La5Ga2Sn (I4/mcm); HSE06; theoretical band gap: 0.00 eV